crystal, symmetry, system, functional, remark, result
post-perovskite MgGeO3, Cmcm, "point defect Cu_Ge, 1/6 substitution", r2SCAN, -, total spin moment per cell 1 Bohr magnetons; largest local magnetic moment (spin contribution) 0.541 Bohr magnetons
In4NAs3, P-4m2, "point defect N_i (q = 0), 32-atom simulation cell", r2SCAN, -, total spin moment per cell 0.926 Bohr magnetons; largest local magnetic moment (spin contribution) 0.209 Bohr magnetons
LiNbO3-type MgTiO3, -, "point defect In_Mg, 1/8 substitution", r2SCAN+rVV10, -, total spin moment per cell 1 Bohr magnetons; largest local magnetic moment (spin contribution) 0.142 Bohr magnetons
Ga3P2As, P6_3mc, "point defect V_P (q = 0) (site 1 of 2), 36-atom simulation cell", r2SCAN, doubtful, total spin moment per cell 0.250 Bohr magnetons; largest local magnetic moment (spin contribution) 0.027 Bohr magnetons
L12 FePd3, Pm-3m, "point defect Mo_Fe, 1/8 substitution", PBEsol, doubtful, total spin moment per cell 31.2 Bohr magnetons
palmierite-type Ba3Nb2O8, R-3m, "Br substituting for O (2-fold site), 1 in 16", vdW-DF-cx, -, total spin moment per cell 1.002 Bohr magnetons; largest local magnetic moment (spin contribution) 0.643 Bohr magnetons
SnB2O3F2, P31m, "point defect Al_Sn, 1/8 substitution", r2SCAN+rVV10, -, total spin moment per cell 1 Bohr magnetons; largest local magnetic moment (spin contribution) 0.191 Bohr magnetons
Y6CoI10, P-1, "neutral Y-on-I antisite (site 3 of 5), 34-atom cell", r2SCAN, doubtful, total spin moment per cell 0.000 Bohr magnetons; largest local magnetic moment (spin contribution) 0.355 Bohr magnetons
MgZn5SSe5, Cm, "point defect Sb_Zn (site 1 of 5), 1/15 substitution", r2SCAN, -, total spin moment per cell 1 Bohr magnetons; largest local magnetic moment (spin contribution) 0.365 Bohr magnetons
Ruddlesden-Popper Ba2ZrO4, I4/mmm, "point defect Gd_Ba, 1/10 substitution", r2SCAN, doubtful, total spin moment per cell 6.889 Bohr magnetons; largest local magnetic moment (spin contribution) 6.903 Bohr magnetons
HMnCl3, P-1, "neutral Cl vacancy (site 2 of 3), 30-atom cell", rVV10, not the ground state, total spin moment per cell 29 Bohr magnetons
pyrochlore Gd2Sn2O7, -, "vanadium atom occupying a tin lattice site, 1/8 substitution", r2SCAN, -, total spin moment per cell 57 Bohr magnetons; largest local magnetic moment (spin contribution) 6.751 Bohr magnetons
NaH4AsO5, P2_1/m, "point defect N_O (next to 1 As and 3 H), 5% N doping", HSE06, -, total spin moment per cell 1 Bohr magnetons
tetragonal perovskite BaTiO3, -, "point defect V_Ti (q = 0), 40-atom simulation cell", r2SCAN+D3(BJ), -, total spin moment per cell 4 Bohr magnetons; largest local magnetic moment (spin contribution) 0.531 Bohr magnetons
Ba3W2O9, R-3c, "point defect Rh_W, 1/4 substitution", WC, -, total spin moment per cell 3 Bohr magnetons; largest local magnetic moment (spin contribution) 1.243 Bohr magnetons
ZnInNO, Pmc2_1, "point defect Cd_In, 1/8 substitution", LDA, doubtful, total spin moment per cell 0.000 Bohr magnetons; largest local magnetic moment (spin contribution) 0.000 Bohr magnetons
Mg6NiO8, Fm-3m, "point defect Mg_i (q = 0), 30-atom simulation cell", LDA, -, total spin moment per cell 2 Bohr magnetons; largest local magnetic moment (spin contribution) 0.778 Bohr magnetons
akimotoite (MgSiO3), -, "point defect Mo_Mg, 1/8 substitution", WC, -, total spin moment per cell 2 Bohr magnetons; largest local magnetic moment (spin contribution) 1.560 Bohr magnetons
Mn2Co3Ni3, P4mm, "neutral Ni-on-Co antisite (next to 4 Co, 4 Mn and 4 Ni), 32-atom cell", HSE06, -, total spin moment per cell 61.88 Bohr magnetons; largest local magnetic moment (spin contribution) 3.875 Bohr magnetons
fergusonite LuNbO4, C2/c, "point defect Mn_Nb, 25% Mn doping", BLYP+U, -, total spin moment per cell 1.999 Bohr magnetons; largest local magnetic moment (spin contribution) 1.990 Bohr magnetons
CaSiN2, Pna2_1, "point defect Ge_N (site 2 of 2), 1/16 substitution", PBEsol, -, total spin moment per cell 1 Bohr magnetons; largest local magnetic moment (spin contribution) 0.238 Bohr magnetons
YGaAl6N8, P-42m, "neutral Al vacancy (site 1 of 3), 32-atom cell", r2SCAN+D3(BJ)-ATM, "doubtful: the cell, or its vacuum, may be too small for this result", total spin moment per cell 1 Bohr magnetons; largest local magnetic moment (spin contribution) 0.356 Bohr magnetons
1T-PtS2, P-3m1, "Fe substituting for Pt, 16.7% Fe", mTASK, -, total spin moment per cell 1.937 Bohr magnetons; largest local magnetic moment (spin contribution) 2.285 Bohr magnetons
VPt4SSe9, P3m1, "Sb substituting for Se (site 8 of 9), 1 in 27", HSE06+D3(BJ), "doubtful: the cells may differ in a second way, such as a distortion that only some of them made, so their differences needn't come from the stated change", total spin moment per cell 3.921 Bohr magnetons; largest local magnetic moment (spin contribution) 1.772 Bohr magnetons